{"formula": "bcc Fe", "sg": "Im-3m", "case": "substitutional yttrium atom (Y_Fe)", "xc": "RPBE", "solute local moment [μB]": -0.2, "ΔM_tot (defective minus pristine cell) [μB]": -2.6}
{"formula": "Ni", "sg": "Fm-3m", "case": "Co on Ni's site next to a vacancy of Ni, in the lowest form on its migration path", "xc": "DFT-PBEsol", "solute local moment [μB]": 1.7, "ΔM_tot (defective minus pristine cell) [μB]": 0.7}
{"formula": "hcp Co", "sg": "P63/mmc", "case": "Au on Co's site next to a vacancy of Co, in the lowest form on its migration path", "xc": "RPBE", "solute local moment [μB]": 0.1, "ΔM_tot (defective minus pristine cell) [μB]": -2.8}